r2SCAN predicts that interstitial H in Sc2FeAl8 (P4/mmm) (remark: in a cell of 22 atoms) has an Eb of one added H atom of -0.14 eV and a change in cell volume induced by one extra hydrogen atom of 0.4 Å3.

r2SCAN+rVV10 gives N4 Y3 Zr1 (#166) a theoretical Eg of 0.00 eV.

RPBE predicts that As2 In1 O8 Y1 (#119) (compare: mixture) has a V0 (RPBE) of 13.58 Å³ per atom and a RPBE enthalpy of formation ΔHf at 0 K of -1.681 eV per atom.

r2SCAN gives Fe15 Sb1 Ti16 (#225) a K0 of 107 GPa.